* ruthenium (space group P63/mmc), unsupported 2.99-nm-thick nanosheet with (0001) faces, made, slab of 14 atomic layers, ordered F adlayer (7.9 atoms/nm²) on the top surface: r²SCAN z(F) − z(highest film atom) 1.66 Å, shortest F–Ru adsorbate–substrate distance 2.10 Å